Computed values

formula  case  method  remark  result
bare W(110)  reaction [C6H13S]* + Mo(CO)6 → [C6H13S]Mo(CO)5* + CO at a full inhibitor layer of hexanethiol (bound by HexSH → C6H13S* + ½ H2; 6.1 per nm²), less one molecule per cell,, 1.48 nm² cell, gas at 10 Pa  transition-state theory on r2SCAN+rVV10  not checked against measurements; a lower path may exist; from a constrained structure, not a true saddle; other bonds change too; the reference layer relaxed to a lower form; the top may be a constrained point on the way into the layer; with estimated vibrations  log10 of the net turnover frequency in s⁻¹ at 150 °C, neglecting competing reactions -33.3; log10 of the net turnover frequency in s⁻¹ at 250 °C, neglecting competing reactions -27.0; log10 of the net turnover frequency in s⁻¹ at 350 °C, neglecting competing reactions -22.7
amorphous HfO2 with 6.7 OH per 100 Å² of surface  reaction O-H* + SiPh(OMe)3 → O-SiPh(OMe)2* + MeOH (SiPh(OMe)3 = trimethoxy(phenyl)silane), 1.19 nm² cell, gas at 10 Pa  transition-state theory on r2SCAN+rVV10  this method missed its lab check on sticking probabilities; includes a surface proton's move; one patch of a glass that a learned potential made; the saddle covers only part of the step  log10 of the net turnover frequency in s⁻¹ at 150 °C, neglecting competing reactions 4.1; log10 of the net turnover frequency in s⁻¹ at 250 °C, neglecting competing reactions 4.0; log10 of the net turnover frequency in s⁻¹ at 350 °C, neglecting competing reactions 3.0; log10 of the net turnover frequency in s⁻¹ at 450 °C, neglecting competing reactions 2.0